DFT results

Al₄Ag₆Y (P6̄m2, no. 187), neutral Al vacancy (VAl) (10-fold site), simulation box of 33 atoms
functional: r2SCAN meta-GGA
mean outward NN displacement Δr around the defect: -0.107 Å
maximum host-atom displacement: 0.701 Å

SnAuZr₄C₂ (P6̄m2, no. 187), neutral C vacancy (VC), simulation box of 32 atoms
functional: r2SCAN meta-GGA
mean outward NN displacement Δr around the defect: 0.076 Å
maximum host-atom displacement: 0.097 Å